{"formula": "Ga2O3 in the amorphous phase", "case": "O atom (bonded to 3 Ga at 1.85 to 1.94 Å), defect-free, quenched sample 8", "xc": "r²SCAN with semicore states", "remark": "such values missed their lab check; a learned potential made the glass", "¹⁷O quadrupolar coupling constant C_Q [MHz]": 5.14}
{"formula": "cubic intermetallic RuAl", "sg": "#221", "case": "neutral missing ruthenium atom", "xc": "PBEsol on r²SCAN geometries", "remark": "not checked against measurements", "defect formation energy with the Ru chemical potential set to bulk Ru [eV]": 1.76}
{"formula": "α-cristobalite SiO2(101) with a single-silanol surface concentration of 4.9 × 10¹⁴ cm⁻²", "case": "reaction O-BCl2* + H2O2 → O-BCl(OOH)* + HCl (co-reactant's ligand exchange; following O-H* + BCl3 → O-BCl2* + HCl; the grafted B is bonded to one O of the surface), 1.63 nm² cell", "xc": "HSE06-D3(BJ)//r²SCAN+rVV10", "remark": "not checked against measurements", "adsorption energy prior to reaction (negative values indicate binding) [eV]": -0.79, "overall reaction energy ΔE (isolated reactants → isolated products) [eV]": -0.37, "reaction energy from separated reactants to separated products at the most favorable site found [eV]": -0.66, "E(adsorbed products before desorption) − E(separated reactants) [eV]": -0.87, "energy required to desorb the gaseous product [eV]": 0.49}
{"formula": "complex of Nb(N(CH3)2)4(HCOO) with HN(CH3)2 formed in the gas-phase protolysis of Nb(N(CH3)2)5 by HCOOH", "case": "singlet", "xc": "r²SCAN-D4//ωB97X-D3(BJ)", "remark": "not checked against measurements", "H − H(separated reactants) at 298 K [kJ mol⁻¹]": -132.6}
{"formula": "magnesium at the (11-24)[1-100] symmetric tilt grain boundary in hcp ruthenium", "case": "one solute atom per 0.65 nm²", "xc": "PBEsol", "remark": "only its sign in r2SCAN was checked against measurements", "ΔW_sep per solute atom (Rice-Wang), solute at the most stable site of either fracture surface, negative for embrittlement [eV]": -1.73}
{"formula": "WS2 (2H polytype, P63/mmc) containing 7.7×10²⁰ Mo atoms per cm³ on 4.17% of its W lattice sites", "case": "bulk layered crystal, periodic array of neutral dopants, at the undoped r2SCAN+rVV10 lattice, no spin-orbit coupling", "xc": "LAK on r²SCAN+rVV10 geometries", "remark": "not checked against measurements", "energy of the conduction valley at 0.25 of the way from K to H relative to the band edge in the undoped host [eV]": 0.163, "change upon doping in the energy offset from the CBM of the conduction valley at fractional position 0.25 on the path from K to H [eV]": 0.010}
{"formula": "antipolar orthorhombic (Pbca) ZrO2 with Sc on 6.25% of cation sites, compensating vacancies on 1.56% and uncompensated vacancies on 3.12% of O sites", "case": "stress-free, one quasi-random Zr30Sc2O61 cell", "xc": "r2SCAN", "remark": "not checked against measurements", "relative energy with respect to the ferroelectric Pca2_1 phase [meV per formula unit]": -6.3}
{"formula": "amorphous multicomponent oxide with In, Ga and Zn cations in a mole ratio of 5:1:3", "case": "Zn atom (bonded to 4 O; 3.78 Å from the defect) at an O vacancy holding one H (charge -1; as H on metal; the missing O was bonded to 2 In and 2 Zn; nearest metals Zn at 1.7 Å, Zn at 2.0 Å, In at 2.3 Å, In at 2.4 Å and Ga at 3.5 Å)", "xc": "r2SCAN", "remark": "not checked against measurements; a learned potential made the glass; it may ionize in a larger cell; metals trap two of the electrons, and in HSE06 such forms are almost never as stable as charge +1; without the cell's charged background, about 0.2 eV higher per unit of positive charge; with the core hole its sign may differ", "Zn 1s binding energy shift in the initial-state approximation, relative to the Zn mean in the pristine film [eV]": 0.34, "ΔEB(Zn 1s, initial state) with respect to the same site in the defect-free cell [eV]": 0.01}
{"formula": "cubic SrTiO3 (Pm-3m) with F on 4.17% of the O sites (2.1×10²¹ cm⁻³)", "case": "periodic array of neutral dopants, at the undoped r2SCAN lattice, no spin-orbit coupling", "xc": "TASK on r²SCAN geometries", "remark": "not checked against measurements; forms that distort the whole host were lower", "Fermi level position above the CBM [eV]": 0.192}
{"formula": "Ti(H3SiO4)(H2O)5²⁺ (aq)", "case": "octahedral, doublet, ligand bound by 1 O, protonated at O ×3; ligand, in any protonation state: silicate", "xc": "B3LYP-D4/C-PCM with no outer waters", "highest harmonic frequency [cm-1]": 3818}
{"formula": "Ce(C2F3O2)(H2O)8²⁺ (aq)", "case": "tricapped trigonal prismatic, doublet, ligand bound by 1 carboxyl O; ligand, in any protonation state: trifluoroacetate", "xc": "B3LYP-D4/C-PCM with no outer waters", "Ce–O(carboxyl) bond length [Å]": 2.607, "shortest Ce–OH2 bond length [Å]": 2.589, "largest Ce–Ow bond distance [Å]": 2.620}
{"formula": "SiO2 on Si0.75Ge0.25(110) strained to Si", "case": "O atom (bonded to 2 Si at 1.62 Å with an angle of 141°; 2.0 Å from the defect's centre; 1.8 Å into the amorphous SiO2 from the interface) at a Si dangling bond (backed by two O and one Si) with added F (charge 0; 1.7 Å into the amorphous SiO2 from the interface) in a stack", "xc": "r²SCAN ΔSCF on HSE06 geometries", "remark": "atoms' shifts narrowly missed their lab check; one small model of the interface", "O 1s CLS vs. the same atom with the defect absent [eV]": 0.20}
{"formula": "amorphous oxide of Ga and Zn in the atomic ratio 2:1", "case": "Ga atom (bonded to 4 O; 3.00 Å from the defect) at an O vacancy holding two H (charge 0; as two H on metals; the missing O was bonded to 2 Ga and 1 Zn; nearest metals Ga at 1.7 Å, Zn at 1.8 Å, Ga at 2.1 Å, Ga at 3.0 Å and Ga at 3.3 Å)", "xc": "LAK on r²SCAN geometries", "remark": "such values missed their lab check; a learned potential made the glass", "⁷¹Ga quadrupolar coupling constant C_Q [MHz]": 13.3}
{"formula": "protonolysis reaction WOCl4(g) + PH3(g) → WO(PH2)Cl3(g) + HCl(g)", "xc": "PW6B95-D3(BJ)//ωB97X-D3(BJ)", "remark": "the same calculation in ωB97M-V missed its lab check on transition metals' reaction enthalpies", "molar reaction enthalpy ΔrH at T = 298 K [kJ mol⁻¹]": 55.2}
{"formula": "otherwise uncovered (110) surface of InAs", "case": "reaction Al(CH3)2* → AlCH3* + CH3(g) (desorption of a radical) at a surface As atom, 1.57 nm² cell", "xc": "r²SCAN+rVV10", "initial-state length of the breaking Al–C bond [Å]": 1.95}
{"formula": "Zr3Al", "sg": "Pm-3m", "case": "interstitial N next to a vacancy of Zr", "xc": "r2SCAN", "defect relaxation volume (216-site supercell) [Å^3]": -1.8, "d_min(defect–Zr) [Å]": 2.17, "separation between the N defect and the vacancy center [Å]": 2.14}
{"formula": "4H-SiC", "case": "complex formed by titanium on the silicon site and nitrogen at an interstitial site, 4H polytype, charge 0, Cs symmetry", "xc": "PBEsol at r²SCAN's lattice", "length of the defect's N-C bond [Å]": 1.347}
{"formula": "In2O3 in the amorphous phase", "case": "In atom (bonded to 6 O at 2.10 to 2.28 Å) (the lower in coupling of 2 such), defect-free, quenched sample 7", "xc": "LAK on r²SCAN geometries", "remark": "such values missed their lab check, which had only other elements; a learned potential made the glass", "QCC C_Q for In-115 [MHz]": -161}
{"formula": "InAl7N8", "sg": "Cm", "case": "Pt on Al's site, an ordered alloy, on the 2a site with 4 N neighbours at a mean 1.91 Å", "xc": "DD-RSH-CAM", "zero-phonon energy for hole capture at a centre of charge -1 [eV]": 2.94, "Franck–Condon shift for hole capture at charge -1 [eV]": 0.56, "average phonon energy for hole capture in charge state -1 [meV]": 75, "Huang–Rhys factor (lower bound) for hole capture in the -1 charge state": 7.5, "classical hole capture barrier (q = -1) [eV]": 2.50, "peak emission energy Eem for hole capture at charge -1 (if radiative) [eV]": 2.37}
{"formula": "polar orthorhombic HfO2 (space group Pca2₁)", "case": "clamped to the polar phase's (101) plane at +3% biaxial strain, in its own lowest orientation", "xc": "r²SCAN+rVV10", "remark": "not checked against measurements", "total energy difference with respect to the Pca2_1 ferroelectric film [meV per formula unit]": 0.0}
{"formula": "ordered Hf0.5Zr0.5O2", "sg": "#7", "case": "chromium on the hafnium site, net spin 3 μB at charge -1 and 4 μB at charge -2", "xc": "r2SCAN", "remark": "the host also self-traps holes; from an extrapolated curve; such barriers missed their lab check, and real ones can be far lower", "Marcus barrier for valence-band hole capture by the -2 charge state [eV]": 1.46}
{"formula": "rhombohedral LaAlO3", "case": "gallium on the lanthanum site", "xc": "r2SCAN", "QTAIM charge of the Ga atom with the defect in the +2 charge state [e]": 1.95, "QTAIM charge of the Ga atom with the defect in the 0 charge state [e]": 1.89, "QTAIM charge of the Ga atom with the defect in the -2 charge state [e]": 0.76}
{"formula": "β-Si3N4", "sg": "#176", "case": "arsenic on the nitrogen site, 6h N site, charge -2, As relaxed off the site", "xc": "HSE06", "remark": "its small supercell probably lowers the symmetry", "on-site force constant of As along the softest direction [eV/Å²]": 7.5, "intermediate principal value of the onsite force-constant tensor Φii of the arsenic atom [eV/Å²]": 21.4, "on-site force constant of As along the stiffest direction [eV/Å²]": 30.7}
{"formula": "Cl-passivated Si(100) (2×1), one Cl per dimer atom, after 6.8 per nm² of Cl-to-F exchange", "case": "one impact of a neutral 25 eV Ar atom, incident along the normal, on a line that passes 1.31 Å from Si 2.5 Å below the top and 0.63 Å from Si 3.8 Å below the top, slab at 0 K, at the moment of the greatest force on the projectile", "xc": "r²SCAN+rVV10 on r²SCAN geometries", "remark": "not checked against measurements; one trajectory, not a mean", "potential energy with respect to the substrate at rest and the projectile at infinite separation [eV]": 10.04}
{"formula": "monoclinic B4C", "sg": "#8", "case": "silver at an interstitial site, in the growth that favours it most, with chemical potentials relative to the elements of 0 eV for Ag", "xc": "r²SCAN with HSE06 band edges", "remark": "a lower state may be missing; the guest may have taken a host atom's site; not checked against measurements", "E_form at the VBM (q = -2) [eV]": 14.57, "E_form at the VBM (q = -3) [eV]": 17.92}
{"formula": "the aqueous cleavage of the Si-N bond of Si(NH2)3-N(SiH3)2 (a cluster model of silicon nitride) by water (helped by H2PO4⁻)", "case": "3 further explicit waters, etchant at 1 mol/L, associative path", "xc": "B3LYP-D4/C-PCM", "remark": "this method missed its lab check; another of the molecules may react from a side branch more easily; a lower path may exist; ωB97M-V's Si-N barriers are far below those from measured etch rates", "increase in Gibbs energy at 25 °C across the pair of points setting the barrier in ωB97M-V [kJ mol⁻¹]": 40.8}
{"formula": "monoclinic ZrO2", "case": "complex formed by carbon on the oxygen site and nitrogen on the oxygen site, charge 0, spin 1/2, on the O site with 4 Zr at a mean 2.21 Å and the O site with 3 Zr at a mean 2.09 Å, about C1 symmetry, nucleus: O with 4 Zr at 2.12 to 2.28 Å, 3.4 Å from the atom with the most spin", "xc": "HSE06", "remark": "this charge is never the stable one", "Np↑ − Np↓ in the atom's PAW sphere [electrons]": 0.009}
{"formula": "wurtzite AlN", "sg": "P63mc", "case": "Ca on Al's site next to Ti on Al's site, in its lowest form at each charge", "xc": "r2SCAN", "remark": "its two charges lie on unlike sites or axes; not checked against measurements", "ε(0/−) − Ev [eV]": 3.86, "shift per unit pressure of the (0/-1) defect level measured from the valence band edge, ET − EV [meV/GPa]": 16, "d(EC − ET)/dp, 0/-1 level [meV/GPa]": 27}
{"formula": "excess hydrogen atom in a-Ru70Ta30", "case": "mean over cells, most stable site half filled in equilibrium with ideal H2 gas", "xc": "r2SCAN", "remark": "this method missed its lab check on diffusion barriers; a learned potential made the glass", "log₁₀(p/bar) of the gas at 25 °C": -0.9, "log₁₀(p/bar) of the gas at 100 °C": 0.6, "log₁₀(p/bar) of the gas at 400 °C": 3.2}
{"formula": "amorphous oxide of In and Zn in the atomic ratio 1:2", "case": "O atom (bonded to 1 In and 2 Zn; 3.73 Å from the defect) at an O vacancy holding one H (charge +1; as H on metal; the missing O was bonded to 5 Zn; nearest metals Zn at 1.9 Å, Zn at 2.0 Å, Zn at 2.1 Å, Zn at 2.4 Å and Zn at 2.5 Å)", "xc": "r2SCAN", "remark": "such values missed their lab check; a learned potential made the glass", "¹⁷O quadrupolar coupling constant C_Q [MHz]": 4.23, "asymmetry parameter η of the electric field gradient tensor": 0.75}
{"formula": "the reaction cyclo[C(CH3)(O)CHCCHCH]* → cyclo[C(CH3)(O)CHCCCH]* + H* on Rh(100)", "xc": "optB88-vdW//rev-vdW-DF2", "remark": "the same calculation in rev-vdW-DF2 missed its lab check", "reaction barrier measured from the adsorbed reactant [eV]": 0.64}
{"formula": "the first intermediate in the aqueous cleavage of the Si-Si bond of SiH2(SiH3)-SiH3 (a cluster model of silicon) by F⁻", "case": "4 further explicit waters, etchant at 1 mol/L, associative path; at this point: adduct", "xc": "ωB97M-V/SMD//B3LYP-D4", "Wiberg bond order (WBO) of the silicon–silicon bond to the leaving group": 0.98, "IAO charge on the central Si atom [e]": 0.42, "leaving-silicon IAO charge [e]": 0.34, "WBI(Si–F, new bond)": 0.27}